{"compound": "bare W(110) slab", "system": "reaction MoCl5 → MoCl4* + Cl* at a full inhibitor layer of C6H6 (bound by C6H6 → C6H5* + ½ H2; 2.7 per nm²), less one molecule per cell,, supercell area 1.48 nm², p_gas = 10 Pa", "method": "transition-state theory on optB88-vdW//r2SCAN+rVV10", "remark": "not checked against measurements; from a constrained structure, not a true saddle; the product can fall back, so it assumes a further step that takes 1 s; with estimated vibrations", "log10 of the site-normalized net reaction rate in s⁻¹ at 250 °C, with competing channels neglected": 1.4, "log10 of the site-normalized net reaction rate in s⁻¹ at 400 °C, with competing channels neglected": 1.3, "log10 of the site-normalized net reaction rate in s⁻¹ at 550 °C, with competing channels neglected": 1.2}
{"compound": "amorphous HfO2 with 6.7 OH/nm²", "system": "reaction O-H* + HfCp2Me2 → O-Hf(C5H5)2Me* + CH4 (HfCp2Me2 = bis(cyclopentadienyl)dimethylhafnium) at a full inhibitor layer of butanethiol (bound by BuSH + OH* → C4H9S* + H2O; 3.3 per nm²), less one molecule per cell,, supercell area 1.19 nm², p_gas = 10 Pa", "method": "transition-state theory on rev-vdW-DF2//r2SCAN+rVV10", "remark": "not checked against measurements; from a constrained structure, not a true saddle; one patch of a glass that a learned potential made; the top may be a constrained point on the way into the layer; with estimated vibrations", "log10 of the site-normalized net reaction rate in s⁻¹ at 150 °C, with competing channels neglected": -0.4, "log10 of the site-normalized net reaction rate in s⁻¹ at 250 °C, with competing channels neglected": -0.8, "log10 of the site-normalized net reaction rate in s⁻¹ at 350 °C, with competing channels neglected": -1.1}